| Compound | Space group | Theory | Remark | Mixing energy relative to LiBiS and LiBiSe in the P21/m structure [meV per atom] |
|---|---|---|---|---|
| Li2Bi2SeS | Pm, #6 | LAK | doubtful: it includes the strain energy of another functional's geometry | 2.725 |
| Li4Bi4Se3S | Cm, #8 | hybrid DFT (HSE06) | doubtful: it includes the strain energy of another functional's geometry | 0.644 |